Simulation summary

According to r²SCAN, the (010) surface plane of orthorhombic ScRu3Al2 [Cmmm, orthorhombic] (remark: on (010), next to Al, Ru and Sc) has an energy of dissociatively adsorbed N2 with adjacent fragments, using the r²SCAN functional of -1.25 eV.
According to r²SCAN, the (001) surface plane of orthorhombic Pr2Os3 [Immm, orthorhombic] (remark: on (001), next to Os and Pr) has an energy of dissociatively adsorbed N2 with adjacent fragments, using the r²SCAN functional of -1.45 eV.
At the r²SCAN level, the (11-20) surface plane of trigonal Ti2Ru5OsAl4 [P-3m1, trigonal] (remark: on (11−20), next to Al, Os, Ru and Ti) shows an energy of dissociatively adsorbed N2 with adjacent fragments, using the r²SCAN functional of -1.98 eV.
At the r²SCAN level, the (0001) surface plane of trigonal FeBe2 [P3m1, trigonal] (remark: on the second side of (0001), next to Be and Fe) shows an energy of dissociatively adsorbed N2 with adjacent fragments, using the r²SCAN functional of -1.22 eV.